Calculated properties

* wurtzite aluminum nitride, chromium-for-aluminum substitution (Cr_Al), charge +1, spin 1, about C3v symmetry, nucleus: Al with 4 N at 1.88 to 1.92 Å, 4.95 Å from the atom with the most spin: r²SCAN on HSE06 geometries (remark: the isotropic part lacks core polarization) isotropic ²⁷Al HFCC 0.09 MHz, ²⁷Al dipolar hyperfine coupling b (A∥ = a_iso + 2b) 0.14 MHz